rev-vdW-DF2 predicts that the transition state for diffusion of B into the Al-terminated θ-CuAl2(001) surface (1.4 boron atoms nm⁻², on the path linking the energetically preferred surface and subsurface (to 2.15 Å depth) positions) (remark: the highest saddle may be that of a move along the surface) has a height h of B above the top atoms of the bare surface of 0.71 Å, a closest boron–copper contact distance of 2.02 Å and a Bader charge of the boron atom of -1.42 e.
rev-vdW-DF2 gives the transition state for diffusion of B into the Si-terminated NbSi2(10-12) surface (1.0 B atoms/nm², between its most stable site on the surface and that up to 2.15 Å deep) (remark: the highest saddle may be that of a move along the surface) a height h of B above the top atoms of the bare surface of 0.04 Å, a closest boron–silicon contact distance of 2.05 Å, a closest boron–niobium contact distance of 2.32 Å and a Bader charge of the boron atom of -1.18 e.
rev-vdW-DF2 predicts that atomic B on the Sc-terminated ScSi(010) surface (axes c < a < b, 1.7 B atoms/nm², most stable site) has a height h of B above the top atoms of the bare surface of 1.11 Å, a closest boron–silicon contact distance of 1.93 Å and a Bader charge of the boron atom of -1.67 e.
rev-vdW-DF2 gives an adatom of boron on the CoSi2(110) surface terminated by a mixed cobalt–silicon layer (boron in the energetically favored site, area density 1.2 nm⁻²) a height h of B above the top atoms of the bare surface of 0.93 Å, a closest boron–silicon contact distance of 1.91 Å, a closest boron–cobalt contact distance of 1.99 Å and a Bader charge of the boron atom of -1.13 e.
rev-vdW-DF2 predicts that subsurface B_i beneath Al/Ru-terminated RuAl(110) (1.3 boron atoms per nm², in the most stable of the sites lying up to 2.15 Å under the surface) has a height h of B above the top atoms of the bare surface of -0.83 Å, a closest boron–ruthenium contact distance of 2.06 Å, a closest boron–aluminum contact distance of 2.08 Å and a Bader charge of the boron atom of -0.73 e.
rev-vdW-DF2 predicts that sub-surface interstitial boron below tetragonal MoSi2(110) with Mo/Si termination (1.9 B/nm², most stable site at a depth of 2.15–4.3 Å) has a height h of B above the top atoms of the bare surface of -3.36 Å, a closest boron–silicon contact distance of 1.99 Å and a Bader charge of the boron atom of -1.87 e.
rev-vdW-DF2 predicts that Si-terminated NiSi2(111) with B at the transition state for inward diffusion (2.0 boron atoms nm⁻², on the path linking the energetically preferred surface and subsurface (to 2.58 Å depth) positions) (remark: the saddle leads to a state with a displaced host atom) has a height h of B above the top atoms of the bare surface of -0.93 Å, a closest boron–nickel contact distance of 1.96 Å, a closest boron–silicon contact distance of 2.03 Å and a Bader charge of the boron atom of -1.29 e.